DFT results

SnS$_2$, 2D form
functional: PBE+D3(BJ)
calculated E$_g$: 1.57 eV

chalcopyrite GaAlN$_2$
functional: PBE0@PBE
calculated E$_g$: 4.64 eV

InGaTe2, sheet
functional: PBE+D3
calculated E$_g$: 1.35 eV

GaBNAs (space group P3m1)
functional: PBEsol
calculated E$_g$: 0.00 eV

MoS$_2$, 2D form, two layers, parallel, S over S
functional: non-SCC DFTB+LJ (tight binding)
calculated E$_g$: 2.08 eV

Ga$_4$PAs$_2$Sb (space group Amm2, No. 38)
functional: HSE06
remark: doubtful: the step to a band edge, which was taken from another method's bands, may not hold here
calculated E$_g$: 0.00 eV

C15 YNi$_2$
functional: revPBE
calculated E$_g$: 0.00 eV

InGaSb$_2$ (space group P3m1, No. 156), 3 + 3 superlattice
functional: WC
calculated E$_g$: 0.00 eV
observed: Ga0.5In0.5Sb (alloy, F-43m): band gap 0.43 eV

InTe, 2D form, two layers, parallel, Te over Te
functional: PBE+D3(BJ)
calculated E$_g$: 1.27 eV

zinc-blende InSb
functional: optB86b-vdW
calculated E$_g$: 0.00 eV
observed: band gap 0.17 eV (zincblende, 300 K)

WSSe, 2D form, two layers, turned 180°, S over Se
functional: HSE06
calculated E$_g$: 1.69 eV

Ti$_2$TaNbRu$_4$ (space group P4/mmm, No. 123)
functional: r2SCAN
calculated E$_g$: 0.00 eV